First-principles data

Q: What does DD-r2SCAN give for a pair made of an O vacancy and Zr on the Si site in α-quartz SiO2 (No. 154) (lowest-energy configuration for each charge state) (remark: the supercell may bias an open shell's anisotropy; not checked against measurements)?
A: The strain derivative of the defect formation energy, dE_f/dε, for biaxial tension in the (001) plane, q = -1, E_F at the VBM is -76 meV/%, the rate of change of the formation energy with uniaxial-stress tensile strain along [100], q = -1, Fermi energy at the valence band edge, lowest value over orientations is -58 meV/% and the strain coefficient of the formation energy (tension positive) for uniaxial loading along [100] with free lateral relaxation, most positive over orientations, charge -1, Fermi level at E_V is -4 meV/%.

Task: estimate the hybrid DFT (HSE06) result for a pair made of Y on the Al site and La on the Al site in sapphire (Al2O3) (lowest-energy configuration for each charge state) (remark: the supercell may bias an open shell's anisotropy; not checked against measurements).
Answer: strain derivative of the defect formation energy, dE_f/dε, for biaxial tension in the (001) plane, q = +2, E_F at the VBM -819 meV/%, rate of change of the formation energy with uniaxial-stress tensile strain along [100], q = +2, Fermi energy at the valence band edge, lowest value over orientations -319 meV/% and strain coefficient of the formation energy (tension positive) for uniaxial loading along [100] with free lateral relaxation, most positive over orientations, charge +2, Fermi level at E_V -239 meV/%